First-principles data

We ran ωB97M-V/C-PCM//B3LYP-D4 on the aqueous cleavage of the Sn-O bond of Sn(OH)-OSnOH (a cluster model of SnO) by HF (3 further explicit waters, etchant at 1 mol/L, a path on which the metal first binds the new group) (remark: this method missed its lab check; rough, as its top isn't a saddle; the metal has fewer neighbors than in many solids, so may react far more easily than its film; the metal may hold too few waters; ωB97M-V's barriers on metals are below measured ones; forms with a further bridge, which can be much lower, were left out) and found that its ΔG‡ at 25 °C (maximum rise in G from the reactants or any prior minimum) is 33.3 kJ mol⁻¹ and its log10 k (Eyring, per bond, k in s⁻¹, 25 °C, 1 M etchant) is 7.0. We ran ωB97M-V/C-PCM//B3LYP-D4 on the reaction Si(CH2SiH3)(OH)2-NHSiH3 + HO2⁻ (aq, Si-N cleavage, anion O-O bond kept, SiCN cluster model) (microsolvated by 3 extra waters, 1 mol/L etchant, associative route) (remark: this method missed its lab check; ωB97M-V's Si-N barriers are far below those from measured etch rates) and found that its ΔG‡ at 25 °C (maximum rise in G from the reactants or any prior minimum) is 64.3 kJ mol⁻¹ and its log10 k (Eyring, per bond, k in s⁻¹, 25 °C, 1 M etchant) is 1.5.